When S on Si's site in zinc-blende SiGe [F-43m] (an ordered alloy, net spin 1 μB at charge +1 and 0 μB at charge 0) is calculated with DFT (r2SCAN) (remark: such barriers missed their lab check, and real ones can be far lower), the electron capture barrier from Marcus theory (initial charge state +1) is 0.64 eV, the classical hole capture barrier at charge 0 from the configuration coordinate diagram is 2.24 eV and the nonradiative hole capture barrier in the Marcus approximation, charge state 0 before capture is 2.42 eV.

When a vacant C site next to Ti replacing Si in 4H-silicon carbide (on the hexagonal site of C and the quasi-cubic site of Si, net spin 0 μB at charge +2 and 1 μB at charge +1) is calculated with HISS (remark: such barriers missed their lab check, and real ones can be far lower), the electron capture barrier from Marcus theory (initial charge state +2) is 2.40 eV, the classical hole capture barrier at charge +1 from the configuration coordinate diagram is 0.25 eV and the nonradiative hole capture barrier in the Marcus approximation, charge state +1 before capture is 0.25 eV.

We ran DD-r²SCAN on Cr replacing In in bixbyite indium oxide [Ia-3, no. 206] (on the In site with 6 O neighbours at a mean 2.19 Å, net spin 1 μB at charge +2 and 2 μB at charge +1) (remark: from an extrapolated curve; such barriers missed their lab check, and real ones can be far lower) and found that its electron capture barrier from Marcus theory (initial charge state +2) is 0.49 eV.

We ran DFT (r2SCAN) on the C interstitial in wurtzite aluminum nitride (net spin 0 μB at charge +2 and 1 μB at charge +1, in a metastable form at charge +2) (remark: the carrier changes its orbital on the way; one vibration describes it poorly; such barriers missed their lab check, and real ones can be far lower) and found that its nonradiative hole capture barrier in the Marcus approximation, charge state +1 before capture is 0.01 eV.

When interstitial N in β-Ga2O3 [C2/m] (net spin 1 μB at charge 0 and 0 μB at charge -1, in a metastable form at charge 0) is calculated with DD-r²SCAN (remark: the carrier changes its orbital on the way; the host also self-traps holes; such barriers missed their lab check, and real ones can be far lower), the nonradiative hole capture barrier in the Marcus approximation, charge state -1 before capture is 0.41 eV.

When Au replacing Si in quartz (silica) [P3221, no. 154] (net spin 2 μB at charge +1 and 1 μB at charge 0) is calculated with DD-r²SCAN (remark: such barriers missed their lab check, and real ones can be far lower), the nonradiative hole capture barrier in the Marcus approximation, charge state 0 before capture is 0.21 eV.

When the Ge interstitial in c-silicon (net spin 1 μB at charge +1 and 0 μB at charge 0, in a metastable form at charge +1) is calculated with hybrid DFT (HSE06) (remark: one charge is never the lowest (negative U); such barriers missed their lab check, and real ones can be far lower), the electron capture barrier from Marcus theory (initial charge state +1) is 0.26 eV and the nonradiative hole capture barrier in the Marcus approximation, charge state 0 before capture is 0.00 eV.

We ran DD-r²SCAN on a vacant N site next to antisite Si on the N sublattice in beta-silicon nitride [P63/m, no. 176] (on the N site with 3 Si neighbours at a mean 1.73 Å and the N site with 3 Si neighbours at a mean 1.74 Å, net spin 0 μB at charge 0 and 1 μB at charge -1, in a metastable form at charge -1) (remark: one charge is never the lowest (negative U); such barriers missed their lab check, and real ones can be far lower) and found that its electron capture barrier from Marcus theory (initial charge state 0) is 1.12 eV.

When Rh replacing Al in sapphire (alumina) (net spin 0 μB at charge 0 and 1 μB at charge -1) is calculated with HISS (remark: the carrier changes its orbital on the way; such barriers missed their lab check, and real ones can be far lower), the electron capture barrier from Marcus theory (initial charge state 0) is 0.56 eV.

We ran DD-r²SCAN on Mn replacing Hf in baddeleyite-type hafnium oxide (net spin 3 μB at charge 0 and 4 μB at charge -1) (remark: such barriers missed their lab check, and real ones can be far lower) and found that its electron capture barrier from Marcus theory (initial charge state 0) is 1.74 eV.

When Al on Zr's site in monoclinic ZrO2 [P21/c] (net spin 1 μB at charge 0 and 0 μB at charge -1) is calculated with hybrid DFT (HSE06) (remark: the same atoms are lower as another defect; from an extrapolated curve; such barriers missed their lab check, and real ones can be far lower), the electron capture barrier from Marcus theory (initial charge state 0) is 1.77 eV.

We ran DFT (r2SCAN) on Li on Ga's site next to a vacancy of N in wurtzite GaN [P63mc] (net spin 1 μB at charge 0 and 0 μB at charge -1, in a metastable form at charge -1) (remark: one charge is never the lowest (negative U); from an extrapolated curve; such barriers missed their lab check, and real ones can be far lower) and found that its electron capture barrier from Marcus theory (initial charge state 0) is 0.22 eV, its classical hole capture barrier at charge -1 from the configuration coordinate diagram is 0.00 eV and its nonradiative hole capture barrier in the Marcus approximation, charge state -1 before capture is 0.01 eV.

We ran hybrid DFT (HSE06) on substitutional Ir in diamond-cubic germanium (net spin 0 μB at charge +1 and 1 μB at charge 0) (remark: other motions may carry the capture; the carrier changes its orbital on the way; such barriers missed their lab check, and real ones can be far lower) and found that its electron capture barrier from Marcus theory (initial charge state +1) is 0.49 eV.

We ran DFT (r2SCAN) on Co replacing Hf in monoclinic HZO [Pc, no. 7] (net spin 4 μB at charge -1 and 3 μB at charge -2) (remark: a real capture probably passes through an excited state; such barriers missed their lab check, and real ones can be far lower) and found that its electron capture barrier from Marcus theory (initial charge state -1) is 0.99 eV.

When a vacancy of Si in Si2N2O [Cmc21] (net spin 1 μB at charge -1 and 0 μB at charge -2, in a metastable form at charge -1) is calculated with DD-r²SCAN (remark: one charge is never the lowest (negative U); such barriers missed their lab check, and real ones can be far lower), the nonradiative hole capture barrier in the Marcus approximation, charge state -2 before capture is 0.83 eV.

When W on Ga's site in InGaZnO4 [P2/m] (with its cations ordered, net spin 0 μB at charge +3 and 1 μB at charge +2) is calculated with HISS (remark: such barriers missed their lab check, and real ones can be far lower), the electron capture barrier from Marcus theory (initial charge state +3) is 0.02 eV, the classical hole capture barrier at charge +2 from the configuration coordinate diagram is 0.47 eV and the nonradiative hole capture barrier in the Marcus approximation, charge state +2 before capture is 0.41 eV.

We ran HISS on substitutional Fe in cubic diamond (carbon) (net spin 1 μB at charge +1 and 0 μB at charge 0) (remark: such barriers missed their lab check, and real ones can be far lower) and found that its nonradiative hole capture barrier in the Marcus approximation, charge state 0 before capture is 1.23 eV.